- CsTbTe2 in P6_3/mmc, #194: r²SCAN+rVV10 electron effective mass m* 0.47 m_e
- Mn3Cr2Sb(PO4)6 in P1, #1: r²SCAN+U electron effective mass m* 4.90 m_e
- barium magnesium carbonate in R-3c, #167: DFT-r2SCAN electron effective mass m* 1.00 m_e
- Ba2CaMg3F12 in R-3m, #166: DFT-r2SCAN electron effective mass m* 0.53 m_e